With DFT (r2SCAN), we obtain for NaLi3GeO4 in I41/a a Bader volume averaged over Na sites of 8.9 Å³, a Bader volume averaged over Li sites of 3.0 Å³, a Bader volume averaged over Ge sites of 8.0 Å³ and a Bader volume averaged over O sites of 17.6 Å³.
With DFT (r2SCAN), we obtain for MnRhGe in P-62m, no. 189 a DOS at the Fermi level of 0.27 per eV per atom.
With r2SCAN with spin–orbit coupling, we obtain for Na2LaBiO4 in P2/m, no. 10 a spin splitting of the valence band of 0.00 meV, a valence-band spin-splitting coefficient α of 0.00 eV Å, a spin-splitting energy ΔE (CB) of 0.00 meV and a linear spin-splitting coefficient of the conduction band of 0.00 eV Å.
Calculations on Ca2Fe2Ni15 in R-3m, no. 166 with DFT (r2SCAN) yield a Bader volume averaged over Ca sites of 12.2 Å³, a Bader volume averaged over Fe sites of 11.2 Å³ and a Bader volume averaged over Ni sites of 12.7 Å³.
With DFT (r2SCAN), we obtain for PrMn2Ge2 in I4/mmm, no. 139 a DOS at the Fermi level of 0.45 per eV per atom.
With DFT (r2SCAN), we obtain for Ba2Mg3Ga2 in C2/m, no. 12 a magnitude of C_Q(Ga) of 21.5 MHz and a frequency of the uppermost Ga NQR line of 10.8 MHz.
With DFT (r2SCAN), we obtain for Ni3RhSi2 in Pmc2_1, no. 26 a first-neighbor distance r(Ni–Si) of 2.19 Å and a first-neighbor distance r(Rh–Si) of 2.41 Å.
With r2SCAN+rVV10, we obtain for NiIr2Se5 in Cmcm, no. 63 a PDOS(E_F) of nickel 3d orbitals per eV per atom of Ni of 1.25, a PDOS(E_F) of iridium 5d orbitals per eV per atom of Ir of 0.47 and a PDOS(E_F) of selenium 4p orbitals per eV per atom of Se of 0.31.
Calculations on CaPdGa in Pbcm, no. 57 with DFT (r2SCAN) yield an interband imaginary permittivity ε″ at 3 eV of 6.1 and an interband imaginary permittivity ε″ at 5 eV of 5.9.
With DFT (r2SCAN), we obtain for SrCuAlSe3 in P21/m a mean Bader charge on strontium atoms of 1.51 e, a mean Bader charge on copper atoms of 0.27 e, a mean Bader charge on aluminum atoms of 2.21 e and a mean Bader charge on selenium atoms of -1.33 e.
With DFT (r2SCAN), we obtain for Ca3Pt2As3 in Cmcm an average interband ε₂ between 800 and 2500 nm of 12.
Calculations on MgZn4O5 in P3m1, no. 156 with DFT (r2SCAN) yield a conduction-band density-of-states effective mass of 0.28 m0, an effective DOS N_c (T = 300 K) of 3.7e+18 per cm³, an energy difference between the first and second conduction bands of 0.38 eV, an effective mass of holes of 2.2 m0, a hole density-of-states effective mass of 2.8 m0 and a hole effective density of states (Nv) at 300 K of 1.2e+20 per cm³.